interstitial H in amorphous In-Ga-Zn oxide (In:Ga:Zn = 1:2:1), charge +1, as a hydroxyl whose O is bonded to In at 2.21 Å, In at 2.25 Å, with the next O 1.9 Å from H by DFT (r2SCAN) (remark: a learned potential made the glass; this method's wavenumbers just missed their lab check) => O-H stretching vibration wavenumber without anharmonic correction 3477 1/cm, O–H bond length 0.977 Å, Bader net charge on hydrogen 0.58 e
low-density a-InGaZnO4 (5.53 g/cm³) with interstitial H, Q = -1, μ_3-hydroxo, r(M–O) = 2.01, 2.09, 2.25 Å for M = Zn, Ga, In, shortest r(H···O′) = 1.66 Å by DFT (r2SCAN) (remark: a learned potential made the glass; this method's wavenumbers just missed their lab check) => O-H stretching vibration wavenumber without anharmonic correction 3170 1/cm, O–H bond length 0.990 Å, Bader net charge on hydrogen 0.60 e